Computed values

- SrSb2SnO6 (R3), +4.5% axial strain along [0001] at fixed cross-section: r2SCAN (remark: doubtful) calculated electronic band gap 3.6 eV
- Cd2KRbCl4Br2 (I4/mmm): LDA cell volume per atom 28 Å³ per atom
- Cu3AsSe3S (R3m), pressurized to 2 GPa: r2SCAN cell length a 7.715 Å, c 9.339 Å, density 5.532 g/cc, average nearest-neighbor distance ⟨dNN⟩ 2.297 Å, shortest Cu–neighbor distance in the first coordination shell 2.233 Å, first-shell Cu bond distance (max.) 2.370 Å
- delafossite copper gallium oxide, +1.6% axial strain along [0001] at fixed cross-section: r2SCAN total (electronic + ionic) dielectric constant 10